formula	method	length of the Si-I bond to the dissociating ligand before dissociation [Å]	total bond order to the leaving ligand (Wiberg-Mayer analysis)	relaxed force constant (1/compliance constant) of the scissile bond [N/m]	QTAIM charge of the leaving ligand in the reactant [e]	electronic dissociation energy to frozen fragments [kJ/mol]
gas-phase reaction SiI2 → SiI + I	PBE0-D3(BJ)	2.475	1.20	156	-0.52	313